Computed values

Crystal & Space group & Functional & Remark & Energy of formation [eV/atom] \\
\hline
monoclinic Cd2Hg4SeTe5 & Cm & PET-MAD-S 1.6 (machine-learned potential) & - & -0.3 \\
tetragonal Cu2VGe & I4/mmm & OFR2 & doubtful: it includes the strain energy of another functional's geometry & 0.1 \\
orthorhombic Cu2Ni2Ru & Imm2 & MACE-MPA-0 (machine-learned potential) & - & 0.1 \\
trigonal Ti2WMo3C6 & P-3m1 & r2SCAN+SOC & - & -0.3 \\
trigonal TiTa2SiC4 & P3m1 & OFR2 & - & -0.1 \\
Nb5C4N & R-3m & MACE-MPA-0 (machine-learned potential) & - & -0.6 \\
trigonal TiZr2Se3Te3 & P3m1 & LDA & doubtful: it includes the strain energy of another functional's geometry & -1.1 \\
hexagonal NiPdCo4 & P-6m2 & MS-B86bl & - & 0.0 \\